Crystal  Case  Functional  Remark  Result
isolated neutral Ar–Pt diatomic system  lowest electronic state found, relative to the separate atoms  scalar-relativistic ωB97M-V  not checked against measurements; lacks spin-orbit coupling, which matters here  interatomic potential at 1 Å 142.4 eV; interatomic potential at 1.1 Å 90.14 eV; interatomic potential at 1.2 Å 57.74 eV; interatomic potential at 1.3 Å 37.01 eV; interatomic potential at 1.4 Å 23.51 eV; interatomic potential at 1.5 Å 14.68 eV
isolated neutral Fe–Cs diatomic system  lowest electronic state found, relative to the separate atoms  scalar-relativistic ωB97M-V  not checked against measurements  interatomic potential at 0.3 Å 8777.8 eV; interatomic potential at 0.35 Å 5922.2 eV; interatomic potential at 0.4 Å 4153.9 eV; interatomic potential at 0.45 Å 2968.4 eV; interatomic potential at 0.5 Å 2119.4 eV; interatomic potential at 0.6 Å 1143.6 eV
an isolated pair of neutral Sc and Cs atoms  lowest electronic state found, relative to the separate atoms  scalar-relativistic ωB97M-V  not checked against measurements  interatomic potential at 0.25 Å 11585.0 eV; interatomic potential at 0.3 Å 7457.1 eV; interatomic potential at 0.35 Å 5041.2 eV; interatomic potential at 0.4 Å 3554.8 eV; interatomic potential at 0.45 Å 2595.2 eV; interatomic potential at 0.5 Å 1925.3 eV
isolated neutral Cr–Pt diatomic system  lowest electronic state found, relative to the separate atoms  scalar-relativistic CCSD(T)  not checked against measurements  interatomic potential at 0.8 Å 407.4 eV; interatomic potential at 0.9 Å 239.6 eV